Calculated properties

Q: What does ωB97M-V//ωB97X-D3(BJ) give for the gas-phase adduct of AlF$_{3}$ with HCl preceding protonolysis to AlClF$_{2}$ and HF (calculated as a singlet) (remark: not checked against measurements)?
A: The ΔH_298 with respect to the isolated reactants is -48.4 kJ mol⁻¹.